Computed values

When BaSrNBr (R3m) (+1.2% uniaxial strain along [0001]) is calculated with PBEsol, the effective mass of electrons is 0.59 mₑ. When polar orthorhombic hafnium oxide (Pca21, orthorhombic) is calculated with r2SCAN, the effective mass of electrons is 1.88 mₑ.